Task: estimate the GGA-PBEsol result for MgO5TiZr [#36].
Answer: formation enthalpy -3.2 eV per atom

Q: What does DFT-LDA give for Al3Co2Si [#227] (remark: doubtful: it includes the strain energy of another functional's geometry)?
A: The formation enthalpy is -0.6 eV per atom.

Q: What does r2SCAN+rVV10 give for CSi4 [#44] (remark: doubtful: it includes the strain energy of another functional's geometry)?
A: The formation enthalpy is 0.1 eV per atom.

Q: What does r2SCAN+D3(BJ) give for HfPtS12Zr4 [#12]?
A: The formation enthalpy is -1.6 eV per atom.

Task: estimate the GGA-PBEsol result for LaAgCuGe2 [I-4m2].
Answer: formation enthalpy -0.5 eV per atom

Task: estimate the BLYP result for orthorhombic antiperovskite Ca3OSi [#62] (remark: doubtful: it includes the strain energy of another functional's geometry).
Answer: formation enthalpy -1.7 eV per atom

Task: estimate the HSE result for Zr2B [R3m] (remark: doubtful: it includes the strain energy of another functional's geometry).
Answer: formation enthalpy -0.5 eV per atom

Q: What does DFT-LDA give for PdCu2Au2 [C2/m] (remark: doubtful: it includes the strain energy of another functional's geometry)?
A: The formation enthalpy is -0.1 eV per atom.

Task: estimate the TM result for a 2D sheet of PdPt3Se8 [#166] (1 monolayer) (remark: doubtful: it includes the strain energy of another functional's geometry).
Answer: formation enthalpy -0.3 eV per atom

Q: What does GGA-PBEsol give for Zr10ZnCdPb6 [P-31m]?
A: The formation enthalpy is -0.4 eV per atom.

Task: estimate the r²SCAN result for PtAg2 [P-3m1].
Answer: formation enthalpy -0.1 eV per atom

Task: estimate the r²SCAN result for Co5FePd2 [#156].
Answer: formation enthalpy 0.1 eV per atom

Task: estimate the GAM result for AuCuHf2Zn8 [#71] (remark: doubtful: it includes the strain energy of another functional's geometry).
Answer: formation enthalpy -0.1 eV per atom

Q: What does MACE-MPA-0 (machine-learned potential) give for Mn3Pd7 [#12] (remark: not the ground state)?
A: The formation enthalpy is -0.3 eV per atom.

Task: estimate the rVV10 result for ordered InSe0.75S0.25 [#6].
Answer: formation enthalpy -0.5 eV per atom

Q: What does r2SCAN-L give for Nb2WS6 [C2/m] (remark: doubtful: it includes the strain energy of another functional's geometry)?
A: The formation enthalpy is -1.0 eV per atom.

Task: estimate the GGA-PBEsol result for Sr3Pd6Sn3As2P [Fmm2].
Answer: formation enthalpy -0.8 eV per atom

Task: estimate the SevenNet-0 (machine-learned potential) result for SmPtSi [I41md].
Answer: formation enthalpy -1.2 eV per atom

Q: What does HSE give for BrFFr3H [#12]?
A: The formation enthalpy is -1.5 eV per atom.

Q: What does r²SCAN give for ordered Mg0.8Zn0.2S0.2Se0.8 [#1]?
A: The formation enthalpy is -1.4 eV per atom.

Task: estimate the GGA-PBEsol result for AlNbO4 [I41md].
Answer: formation enthalpy -2.8 eV per atom

Task: estimate the rev-vdW-DF2 result for ordered NbSe0.25S2.75 [#6].
Answer: formation enthalpy -1.0 eV per atom

Task: estimate the GGA-PBEsol result for Pd3Se [Cmcm].
Answer: formation enthalpy -0.2 eV per atom

Task: estimate the r²SCAN result for Co2Ge3RhSc3 [#38].
Answer: formation enthalpy -0.8 eV per atom